baddeleyite-type HfO₂, S_O, on the O site with 3 Hf neighbours at a mean 2.08 Å, net spin 0 μB at charge +2 and 1 μB at charge +1 by DD-r2SCAN (remark: it has rearranged away from the named sites; one charge is never the lowest (negative U)) => double donor level (2+/+) above Ev 2.87 eV, double donor level (2+/+) below Ec 3.71 eV
3C-SiC (space group F4̄3m), K_C by r2SCAN with HSE06 band edges (remark: may be too deep; only probably shallow) => donor level (+/0) above Ev 2.15 eV, donor ionization energy (+/0) 0.07 eV
molybdenite (MoS₂) (space group P6₃/mmc), Cr_Mo by G0W0@r2SCAN + r2SCAN+rVV10 relaxation energies (remark: less sure for a partly filled d or f shell; not converged with the cell's size; not checked against measurements) => acceptor ionization energy (0/-) 1.20 eV
β-Si₃N₄, Sb_Si, net spin 1 μB at charge -2 and 0 μB at charge -3 by HISS (remark: it has rearranged away from the named sites; this method missed its lab check) => triple acceptor level (2-/3-) above Ev 5.82 eV, triple acceptor level (2-/3-) below Ec 0.81 eV